First-principles data

Calculations on triclinic H2AlCl5 (space group P1) with HSE06+BSE yield a binding energy Eb of the lowest-energy direct exciton of 1.947 eV, a first bright exciton energy EX of 5.392 eV and a refractive index n at 589 nm with electron-hole interaction of 1.699.
With HSE, we obtain for rhombohedral Rb4NaH5 (space group R-3m) a ρ of 2.517 g/cc, an average nearest-neighbour interatomic distance of 2.878 Å, a cell parameter a of 4.087 Å, a c lattice constant of 50.60 Å and a ⟨dNN⟩ (Na site, 6-fold coordination) of 2.700 Å.
With PBEsol+DMFT, we obtain for tetragonal PtCo2Ni9 (space group P4/mmm) (at 4 GPa) a largest paramagnetic-state d-shell local moment at long times of 1.418 μB, a largest instantaneous d-shell moment m_inst of 1.798 μB and a quasiparticle mass renormalization of 2.784.
With PET-OMat-S (machine-learned potential), we obtain for Zn2SbPO6 (space group Cmcm) a frequency of the lowest Γ-point optical mode (negative values denote imaginary frequencies) of -45.20 cm⁻¹.
Calculations on tetragonal sodium tetrathioarsenate (Na3AsS4) (space group I-42m) (on the lattice of Ag3AsS4) with GW (G0W0 from PBEsol) yield a theoretical smallest direct gap of 4.421 eV.
Calculations on Y3ScPt4Ag4 (space group Cm) (+2.4% uniaxial strain along [100]) with PET-MAD-S 1.6 (machine-learned potential) yield a strain energy of 2.813 meV atom⁻¹ and a longitudinal stress in uniaxial tension (+) or compression (−) of 1.928 GPa.
Calculations on rhombohedral CaSbO3 (space group R-3) (+4.5% shear strain between [11-20] and [0001]) with mBEEF yield an E_onset (α = 10 μm⁻¹) of 2.382 eV, an optical reflectivity at a wavelength of 589 nm of 22.07 %, a refractive index at a wavelength of 589 nm of 2.771, an imaginary refractive index (589 nm) of 0.035, a refractive index at a wavelength of 193 nm of 2.006 and an imaginary refractive index (193 nm) of 1.107.
Calculations on hexagonal WMo3Se8 (space group P-6m2) (-3% biaxial strain in the (0001) plane) with evGW0@r²SCAN yield a theoretical energy band gap of 1.40 eV.